Computed values

According to DFT-r2SCAN, the N-O pair (interstitial N and interstitial O) in Mo (Im-3m) (108-site supercell, 2.59 Å apart, sharing 1 host neighbour, N beside 6 Mo, O beside 4 Mo) has a relaxation volume difference ΔΩ$_{rel}$ (pair minus sum of isolated defects) of 0.5 Å^3, a maximum displacement d$_{max}$ of the host atoms of 0.51 Å, a N Bader charge of -1.48 e, a shortest N-Mo interatomic distance of 1.95 Å, an O Bader charge of -1.23 e and a shortest O-Mo interatomic distance of 1.93 Å.
According to CCSD(T)//ωB97X-D3(BJ), gaseous AsH2I (name: iodoarsine) (remark: not checked against measurements; the ion may have a lower form) has an adiabatic ionization energy of 9.30 eV.
According to DFT-PBEsol, wurtzite GaN co-doped with Zn (8.33% of cation sites) and Si (8.33% of cation sites) (stress-free, one quasi-random Ga40Zn4Si4N48 cell) (remark: not checked against measurements) has a kt² of 1.3 %.
At the r2SCAN + Boltzmann transport with a constant mean free path level, InZr$_{2}$C MAX phase (P6$_{3}$/mmc) (r2SCAN structure) (remark: not checked against measurements) shows a transverse orbital magnetoresistance Δρ/ρ at Bλ = 100 T nm (averaged over three axes) of 1.9 %, a transverse orbital magnetoresistance Δρ/ρ at Bλ = 1000 T nm (averaged over three axes) of 60 %, an orbital magnetoresistance with field parallel to current (average of three axes, B times mean free path = 100 T nm) of 0.29 % and an orbital magnetoresistance with field parallel to current (average of three axes, B times mean free path = 1000 T nm) of 5.4 %.
At the PBE0-D3(BJ)//ωB97X-D3(BJ) level, cleavage of the C$_{2}$H$_{4}$–F bond in gas-phase CH$_{2}$FCH$_{2}$ (parent molecule: 2-fluoroethyl radical) (remark: not checked against measurements) shows a bond dissociation energy at 0 K of 2.15 eV.
According to rev-vdW-DF2, an adlayer of CN on Sc/Si-terminated ScSi(010) (axes c < a < b) (1.16 nm² cell) has a work function at an adsorbate density of 0.9 nm⁻² of 3.50 eV, a Bader net charge per adsorbed species (mean) at 0.9/nm² of -0.88 e, a work function at an adsorbate density of 3.4 nm⁻² of 5.08 eV, a Bader net charge per adsorbed species (mean) at 3.4/nm² of -0.82 e, a work function at an adsorbate density of 4.3 nm⁻² of 5.52 eV and a Bader net charge per adsorbed species (mean) at 4.3/nm² of -0.81 e.
According to one-shot HSE06 on r2SCAN+rVV10 orbitals and geometries, an isolated MgO(100) slab of 8 cation planes built from the B1 (Fm-3m) phase (2×2 cell, with 4 H2O taken up on each face per 35 Å² cell) (remark: not checked against measurements) has an energy relative to the bulk rock salt (Fm-3m) phase and free H2O at 0 K of -37.4 meV per cation.
According to r2SCAN+rVV10, gallium-doped tetragonal Hf$_{0.5}$Zr$_{0.5}$O$_{2}$ (space group P42/nmc) with Ga on 6.25% of its cation sites and compensating vacancies on 1.56% of its O sites (clamped to the polar phase's (111) plane at +3% biaxial strain, in its own lowest orientation, one quasi-random Hf15Zr15Ga2O63 cell) (remark: the tetragonal cell is distorted, and is tetragonal only on average) has an average QTAIM atomic charge of Ga of 1.99 e, an average QTAIM atomic charge of Hf of 2.72 e, an average QTAIM atomic charge of Zr of 2.70 e and an average QTAIM atomic charge of O of -1.35 e.